α-cristobalite SiO2(101) with a single-silanol density of 4.9 nm⁻², band of the O-H stretch of weakly hydrogen-bonded OH bonded to Si (4 modes per cell) at the reacting site before the step O-MoOCl3* + H → O-MoOCl2* + HCl (earlier: MoOCl4 binds at O-H and loses Cl as HCl), supercell cross-section 1.6 nm²; r2SCAN+rVV10 (remark: such values missed their lab check in r2SCAN+rVV10); intensity-weighted ⟨ν̃_harm⟩ 3757 cm⁻¹; harmonic frequency with H replaced by D 2736 cm⁻¹